With DFT (r2SCAN), we obtain for CaLaMgH$_7$ [I4mm, tetragonal] a net spin moment of 0.00 Bohr magnetons per atom.
Calculations on NaFePd$_2$O$_6$ [C2/m, monoclinic] with r²SCAN+U yield a net spin moment of 0.00 Bohr magnetons per atom.
With DFT (r2SCAN), we obtain for GaAl$_2$BO$_6$ [Pmn2$_1$, orthorhombic] a net spin moment of 0.00 Bohr magnetons per atom.
With r²SCAN+U, we obtain for CoInGaO$_4$ [R3m, rhombohedral] a net spin moment of 0.00 Bohr magnetons per atom.
With DFT (r2SCAN), we obtain for KLiB$_2$O$_3$F$_2$ [R32, rhombohedral] a net spin moment of 0.00 Bohr magnetons per atom.
With r²SCAN+rVV10, we obtain for AcTeF [P4/nmm] a net spin moment of 0.00 Bohr magnetons per atom.
With r²SCAN+rVV10, we obtain for MgMnVSe$_3$ [P3m1, trigonal] a net spin moment of 0.00 Bohr magnetons per atom.
With DFT (r2SCAN), we obtain for ZrTaN$_3$ [P6$_3$mc, hexagonal] a net spin moment of 0.00 Bohr magnetons per atom.
Calculations on BaBiAuO$_2$ [Cmcm, orthorhombic] with r²SCAN+rVV10 yield a net spin moment of 0.00 Bohr magnetons per atom.
Calculations on RbPaS$_3$ [Pm-3m, cubic] with r²SCAN+rVV10 yield a net spin moment of 0.00 Bohr magnetons per atom.
Calculations on Ca2MgCdS4 [R-3m] with r²SCAN+rVV10 yield a net spin moment of 0.00 Bohr magnetons per atom.
Calculations on Li$_2$CrVO$_4$ [P4$_1$22, tetragonal] with DFT (r2SCAN) yield a net spin moment of 0.12 Bohr magnetons per atom.
Calculations on SnMo6S8 [R-3] with DFT (r2SCAN) yield a net spin moment of 0.00 Bohr magnetons per atom.
With DFT (r2SCAN), we obtain for HgSiO$_3$ [Pnma, orthorhombic] a net spin moment of 0.00 Bohr magnetons per atom.
Calculations on MgRuIrSi [F-43m, cubic] with DFT (r2SCAN) yield a net spin moment of 0.00 Bohr magnetons per atom.
Calculations on π-YBO$_3$ with r²SCAN0 yield a net spin moment of 0.00 Bohr magnetons per atom.